DFT results

HSE12 predicts that Ca_Mg (site 1 of 3) in rhombohedral MgTe (R3m) (1 in 21) has a theoretical widest gap near the Fermi level of 3.591 eV and a theoretical gap between filled and empty levels of 3.591 eV. In the lab, undoped MgTe (phase not stated) shows a band gap of 3.49 eV.
r²SCAN+D3(BJ) predicts that Zn substituting for Ga (site 3 of 6) in Ga6TeSe2S3 (P3m1) (1 in 18) has a theoretical widest gap near the Fermi level of 0.766 eV and a theoretical gap between filled and empty levels of 0.000 eV.